DFT results

Ti4ZnGeN2 (P-6m2) by r2SCAN meta-GGA -> zinc electric field gradient (V_zz) -9.31 ×10²¹ V/m², electric field gradient asymmetry η at the zinc nucleus 0.00, magnitude of the Zn quadrupole coupling constant 27.5 MHz, highest ν_NQR(Zn) 8.24 MHz, germanium electric field gradient (V_zz) -19.7 ×10²¹ V/m², electric field gradient asymmetry η at the germanium nucleus 0.00
TaSe4 (P4/mcc, No. 124) by r2SCAN meta-GGA -> tantalum electric field gradient (V_zz) -6.54 ×10²¹ V/m², electric field gradient asymmetry η at the tantalum nucleus 0.00, magnitude of the Ta quadrupole coupling constant 501 MHz, highest ν_NQR(Ta) 107 MHz, selenium electric field gradient (V_zz) 37.1 ×10²¹ V/m², electric field gradient asymmetry η at the selenium nucleus 0.17
brannerite-type MgV2O6 (C2/m, No. 12) by r2SCAN meta-GGA -> magnesium electric field gradient (V_zz) -1.88 ×10²¹ V/m², electric field gradient asymmetry η at the magnesium nucleus 0.78, magnitude of the Mg quadrupole coupling constant 9.06 MHz, highest ν_NQR(Mg) 2.49 MHz, vanadium electric field gradient (V_zz) 5.59 ×10²¹ V/m², electric field gradient asymmetry η at the vanadium nucleus 0.34
Y2ZnIn2 (C2/m, No. 12) by r2SCAN meta-GGA -> zinc electric field gradient (V_zz) 3.16 ×10²¹ V/m², electric field gradient asymmetry η at the zinc nucleus 0.31, magnitude of the Zn quadrupole coupling constant 9.33 MHz, highest ν_NQR(Zn) 2.75 MHz